rhombohedral NbW2Mo3Co7 in R3m was studied in PET-OMat-S (machine-learned potential), where its elastic constant C44 equals 87.75 GPa, its Poisson's ratio (Hill average) equals 0.297, its longitudinal speed of sound in a polycrystal equals 5.659 km/s, its transverse speed of sound in a polycrystal equals 3.042 km/s and its elastic Debye temperature equals 431.1 K.
triclinic C8H6Br4 in P-1 (external pressure of 8 GPa) was studied in DD-RSH-CAM+SOC, where its calculated smallest direct gap equals 4.782 eV.
Within GW (G0W0 from HSE06), tetragonal Hf2Ni2AlAs in I-42d (uniaxial ε_[001] = +2%, ε_⊥ = 0) is found to have a calculated smallest direct gap of 1.091 eV.
Within SevenNet-0 (machine-learned potential), Zr2Ag2Ga3Sn in Fmmm (remark: doubtful: it relaxed to a cell whose proportions differ from the given one's by over 8%) is found to have a shear modulus (Hill average) of 25.53 GPa, a Young's modulus (Hill average) of 70.10 GPa, a Poisson's ratio (Hill average) of 0.373, a longitudinal speed of sound in a polycrystal of 3.985 km/s, a transverse speed of sound in a polycrystal of 1.794 km/s and an elastic Debye temperature of 225.8 K.
trigonal Ge3Si2C in P3m1 (+1.5% uniaxial deformation along [0001]) was studied in HSE06, where its calculated band gap equals 0.0 eV.
zinc-blende GaN in F-43m (-1.6% uniaxial deformation along [110]) was studied in r2SCAN, where its hole mass (harmonic mean over directions) equals 0.404 m_e, its energy relative to the unstrained cell equals 2.840 meV/atom and its uniaxial stress, positive in tension equals -4.890 GPa. Measurements on unstrained GaN (P63mc) find a hole mass of 0.6 m_e (300 K).
Within PBEsol, Cs2MoBr5I in I4mm (-2.25% biaxial strain in the (001) plane) is found to have a density of states within about 0.2 eV of the Fermi level of 0.631 states/eV per atom, a spin polarisation near the Fermi level of 100 %, a largest spin moment on one atom of 1.641 μB, an energy relative to the unstrained cell of 1.922 meV/atom and a mean in-plane stress, positive in tension of -0.409 GPa.
Within MACE-MPA-0 (machine-learned potential), monoclinic V2MoO8 in C2 (remark: doubtful: a label or description may not fit the structure that was computed) is found to have an energy relative to the Cmm2 order of 14.93 meV/atom.
Within AM05, Pt3Mn4 in R3 (remark: not the ground state) is found to have a net moment of 2.3 μB per atom.
La4SbTe3 in Cmmm (on the lattice of La4AsTe3) was studied in HSE12s, where its calculated band gap equals 0.0 eV.
Within LDA, trigonal Sr2CdH6 in P-3m1 is found to have a hole mass (harmonic mean over directions) of 0.344 m_e, a shear modulus (Hill average) of 38.51 GPa, a Young's modulus (Hill average) of 93.86 GPa, an elastic constant C11 of 105.2 GPa and an elastic constant C12 of 30.73 GPa.
orthorhombic SrCaNb2O6 in Pmn2_1 (+1.5% uniaxial deformation along [010]) was studied in r2SCAN, where its density of states within about 0.4 eV of the Fermi level equals 0.302 states/eV per atom, its energy relative to the unstrained cell equals 1.417 meV/atom and its uniaxial stress, positive in tension equals 2.613 GPa.
tetragonal AgCuIn2Te4 in I-4 was studied in r2SCAN, where its lattice constant a equals 6.353 Å, its lattice constant c equals 12.73 Å, its density equals 5.890 g/cm³ and its mean distance to the nearest neighbour equals 2.674 Å.
ZnCd4Se5 in I-4 was studied in PBEsol, where its density equals 5.607 g/cm³, its mean distance to the nearest neighbour equals 2.540 Å, its lattice constant a equals 9.476 Å, its lattice constant c equals 6.002 Å and its mean distance from the Zn site to its 4 nearest neighbours equals 2.450 Å.
Within r2SCAN, HfZrSnO6 in P3m1 is found to have a volume of 11 Å³ per atom.
orthorhombic La3Cd4 in Immm was studied in HSE06 (remark: doubtful), where its density of states within about 0.2 eV of the Fermi level equals 0.755 states/eV per atom.